According to r2SCAN+rVV10, grimaldiite (chromium oxide hydroxide) (R-3m, No. 166) has a net magnetic moment μ of 0.00 μB/atom.
According to vdW-DF-cx, SnAs2S (Pmn2_1, No. 31) has a net magnetic moment μ of 0.00 μB/atom.
According to r2SCAN+U, FeGe3O8 (Cmmm, No. 65) has a net magnetic moment μ of 0.00 μB/atom.
According to vdW-DF-cx, ZnPdO3 (R3c, No. 161) has a net magnetic moment μ of 0.00 μB/atom.
At the r²SCAN level, NaPbIrF6 (P312, No. 149) shows a net magnetic moment μ of 0.00 μB/atom.
At the GGA-PBE level, ZnTe (C2/c) shows a net magnetic moment μ of 0.00 μB/atom.
According to rev-vdW-DF2, sodium trifluorostannate (NaSnF3) (R3c, No. 161) has a net magnetic moment μ of 0.00 μB/atom.
At the r2SCAN+rVV10 level, NaSmB4O8 (P2_12_12, No. 18) (remark: 4f moments left out) shows a net magnetic moment μ of 0.00 μB/atom.
At the r²SCAN level, CaSn2 (P-3m1, No. 164) shows a net magnetic moment μ of 0.00 μB/atom.
According to r2SCAN+rVV10, KMgPO4·H2O (Pmn21) has a net magnetic moment μ of 0.00 μB/atom.
At the HSE level, LiAlSi2N4 (Pc, No. 7) shows a net magnetic moment μ of 0.00 μB/atom.
At the r²SCAN level, Cs2InPb4 (I422) shows a net magnetic moment μ of 0.00 μB/atom.
At the r²SCAN level, SrCdBi (P-6m2, No. 187) shows a net magnetic moment μ of 0.00 μB/atom.
At the r²SCAN level, LiLaAl3 (I4mm, No. 107) shows a net magnetic moment μ of 0.00 μB/atom.
According to r2SCAN+U, Ag6V2F9 (P1, No. 1) has a net magnetic moment μ of 0.23 μB/atom.
According to r²SCAN, CaLaAu2Ge2 (P-3m1, No. 164) has a net magnetic moment μ of 0.00 μB/atom.
At the r²SCAN level, Li5Fe2N4 (I222, No. 23) shows a net magnetic moment μ of 0.00 μB/atom.
At the r2SCAN+rVV10 level, K2TaBr6 (P2_1/c, No. 14) shows a net magnetic moment μ of 0.11 μB/atom.
At the PBE0 level, cesium hexafluorotantalate (CsTaF6) (P3m1, No. 156) shows a net magnetic moment μ of 0.00 μB/atom.
At the r2SCAN+U+rVV10 level, FeBr2·2H2O (C2/m) shows a net magnetic moment μ of 0.00 μB/atom.
At the r²SCAN level, NaMgN (P6_3/mmc, No. 194) shows a net magnetic moment μ of 0.00 μB/atom.
According to r2SCAN0, phenakite-type FLiBe has a net magnetic moment μ of 0.00 μB/atom.
According to r²SCAN, PbSnS2 (P2_1/m, No. 11) has a net magnetic moment μ of 0.00 μB/atom.
According to r²SCAN, U6Si5 (C2/m) has a net magnetic moment μ of 0.00 μB/atom.